Calculated properties

RPBE on rescaled rev-vdW-DF2 geometries gives Pt substituting for one Al atom at a depth of 4.2 Å in Al/Ni-terminated NiAl(110) (remark: the same calculation in rev-vdW-DF2 missed its lab check on pure metals) a substitution energy of Pt for Al relative to bulk Pt and bulk Al of 0.58 eV. RPBE on rescaled rev-vdW-DF2 geometries gives substitutional I at the Rh site 2.3 Å below the Al/Rh-terminated RhAl(110) surface (remark: the same calculation in rev-vdW-DF2 missed its lab check on pure metals; metastable, as a structure with a displaced host atom lies over 1 eV lower) a substitution energy of I for Rh (I referenced to gas-phase HI minus ½ H2, Rh to solid Rh) of 6.06 eV and an energy of segregation from the corresponding site 4.3 Å deep to this site (negative if favorable) of -1.25 eV. rev-vdW-DF2 gives Ta in place of one Si atom in the top plane of the Si-terminated hexagonal MoSi2(10-11) surface (remark: this method missed its lab check on pure metals) a substitution energy of Ta for Si relative to bulk Ta and bulk Si of 1.19 eV and an energy of segregation from the corresponding site 4.5 Å deep to this site (negative if favorable) of -0.50 eV. RPBE on r2SCAN geometries predicts that Ir on Mo's site in amorphous MoN (mean over sites) (remark: not checked against measurements; a learned potential made the glass) has a substitutional formation energy referenced to bulk Ir and bulk Mo of 1.98 eV.